First-principles data

## VMo6 (space group R-3m, rhombohedral), (10-11) facet, 7.5 Å film
DFT-r2SCAN results
electronic DOS in a window of about ±0.2 eV centered on the Fermi energy: 0.816 states/eV per atom

## Sc2N (space group P6_3mc, hexagonal), (11-20) facet, 9.6 Å film
HISS results
electronic DOS in a window of about ±0.2 eV centered on the Fermi energy: 0.631 states/eV per atom

## Co2WSi2 (space group I4/mmm, tetragonal), (100) facet, 3.5 Å film
r2SCAN+rVV10 results
electronic DOS in a window of about ±0.2 eV centered on the Fermi energy: 0.708 states/eV per atom
spin polarization near E_F: -5.57 %
highest spin moment of any atom: 1.394 μ_B

## CaCu9Cd2 (space group P4/mbm, tetragonal), (100) facet, 12.4 Å film
DFT-r2SCAN results
electronic DOS in a window of about ±0.2 eV centered on the Fermi energy: 0.298 states/eV per atom

## ordered Zr0.5Ti0.5Si (space group Pmn2_1, orthorhombic), (100) facet, 5.6 Å film
DFT-r2SCAN results
electronic DOS in a window of about ±0.2 eV centered on the Fermi energy: 0.463 states/eV per atom

## LuAg4 (space group I4/m, tetragonal)
r2SCAN+SOC results
electronic DOS in a window of about ±0.2 eV centered on the Fermi energy: 0.307 states/eV per atom

## TiAuAl, (11-20)-oriented film, about 11 Å thick, with In for the outermost Al
HISS results
electronic DOS in a window of about ±0.2 eV centered on the Fermi energy: 0.389 states/eV per atom

## K4PdAs2 (space group R-3m), (11-20) surface, 8.3 Å film
DFT-r2SCAN results
electronic DOS in a window of about ±0.2 eV centered on the Fermi energy: 0.866 states/eV per atom

## CuInGa3 (space group P2_1/m, monoclinic), (010) facet, 7.8 Å film
DFT-r2SCAN results
electronic DOS in a window of about ±0.2 eV centered on the Fermi energy: 0.359 states/eV per atom

## ZrNiCuAl (space group F-43m, cubic), (110) facet, 6.5 Å film
r2SCAN+rVV10 results
electronic DOS in a window of about ±0.2 eV centered on the Fermi energy: 0.631 states/eV per atom

## In3GaAs2Sb2 (space group C2/m), (100) surface, 6.7 Å film
DFT (LDA) results
electronic DOS in a window of about ±0.2 eV centered on the Fermi energy: 0.627 states/eV per atom

## Sc3Ir2Zn (space group P4/mmm, tetragonal), (101) facet, 6.1 Å film
DFT-HSE06 results
remark: doubtful
electronic DOS in a window of about ±0.2 eV centered on the Fermi energy: 0.626 states/eV per atom